DFT results

* cobaltite (CoAsS): DFT (r2SCAN) average on-site IFC (Co) 254 N/m, average on-site IFC (As) 221 N/m, average on-site IFC (S) 217 N/m
* tetragonal NdCoSi₃ [I4mm, #107]: DFT (r2SCAN) max. phonon frequency 390 cm^-1, arithmetic mean of the phonon frequencies 235 cm^-1, Debye temperature from the first moment of the phonon density of states 450 K, width of the widest forbidden frequency range between phonon bands 18 cm^-1, ZPE 43.7 meV atom⁻¹, specific heat at constant volume at 298 K 0.385 kJ/(kg K)
* monoclinic AuGa₅Te₈ [C2, #5], electron carriers: r²SCAN + spin-orbit coupling (remark: The undoped crystal's own electrons and holes change the coefficient by 10 μV/K or more up to 10¹⁸ per cm³ at 300 K, up to 10¹⁹ at 600 K and up to 10¹⁹ at 900 K, and the second set's often at heavier doping and lower temperature too. Those values hang on the gap, and on giving electrons and holes the same relaxation time. r2SCAN usually makes a gap too narrow. HSE06 gives these bands a gap of 0.44 eV) S at carrier concentration 1e+18 cm⁻³ and T = 600 K -115 uV/K, S at carrier concentration 1e+19 cm⁻³ and T = 600 K -189 uV/K, S at carrier concentration 1e+20 cm⁻³ and T = 600 K -106 uV/K
* monoclinic AgIn(SeO₄)₂ [C2/m, #12], holes in the valence band: r²SCAN + spin-orbit coupling (remark: The undoped crystal's own electrons and holes change the coefficient by 10 μV/K or more up to 10¹⁸ per cm³ at 900 K, and the second set's often at heavier doping and lower temperature too. Those values hang on the gap, and on giving electrons and holes the same relaxation time. r2SCAN usually makes a gap too narrow. HSE06 gives these bands a gap of 2.76 eV; The holes are so heavy that they may hop rather than move in bands, which the calculation assumes) S at carrier concentration 1e+18 cm⁻³ and T = 300 K 760 uV/K, S at carrier concentration 1e+19 cm⁻³ and T = 300 K 562 uV/K, S at carrier concentration 1e+20 cm⁻³ and T = 300 K 363 uV/K, S at carrier concentration 1e+21 cm⁻³ and T = 300 K 162 uV/K